r2SCAN+rVV10 gives Rb2CuBrCl3 [Aea2] a net magnetic moment μ of 0.0 μB/atom.

r2SCAN gives La$_4$ZnGe$_3$ [Pmm2] a net magnetic moment μ of 0.2 μB/atom.

r2SCAN predicts that ordered TiTa$_{0.5}$Nb$_{0.5}$ [F$\bar{4}$3m] has a net magnetic moment μ of 0.5 μB/atom.

r2SCAN+rVV10 predicts that RbNaPu$_2$Cl$_8$ [P2/m] has a net magnetic moment μ of 0.0 μB/atom.

r2SCAN predicts that CsPdRhF$_6$ [Imma] has a net magnetic moment μ of 0.0 μB/atom.

r2SCAN+rVV10 predicts that NiAu$_2$(CN)$_8$·8H$_2$O [P$\bar{1}$] has a net magnetic moment μ of 0.0 μB/atom.

r2SCAN gives MnRh2Ga3 [P4/mmm] a net magnetic moment μ of 0.0 μB/atom.

r2SCAN predicts that MnCr$_2$S$_4$ [C2/m] has a net magnetic moment μ of 0.0 μB/atom. When MnCr2S4 (spinel, Fd-3m) is measured, the saturation moment per atom is 0.181 μB (4.2 K, at 10 kOe).

r2SCAN+U predicts that Li$_4$V$_2$OF$_7$ [Cm] has a net magnetic moment μ of 0.0 μB/atom.

r2SCAN predicts that Zr$_4$Fe$_4$Ge$_7$ [I4/mmm] has a net magnetic moment μ of 0.0 μB/atom.

r2SCAN predicts that Y2ScZr [Amm2] has a net magnetic moment μ of 0.0 μB/atom.

r2SCAN+rVV10 predicts that PuHCl5 [C2/c] has a net magnetic moment μ of 0.6 μB/atom.